Calculated properties

According to HSE06, Se$_3$Sn (C2/m, No. 12) has a calculated band-gap energy of 0.0 eV. According to HSE06, F$_6$Se (R-3, No. 148) has a calculated band-gap energy of 7.0 eV.